Simulation summary

* C$_{15}$H$_{11}$F$_2$NO (P-1, no. 2): r²SCAN+rVV10 volume 9 Å³/atom
* C$_{12}$H$_{24}$CdCl$_6$N$_4$O$_2$ (P-1, no. 2): r²SCAN+rVV10 volume 10 Å³/atom
* Y$_2$PdZn (P4/mmm, no. 123): r²SCAN volume 22 Å³/atom
* Ag4Al5 (Cm): r²SCAN volume 16 Å³/atom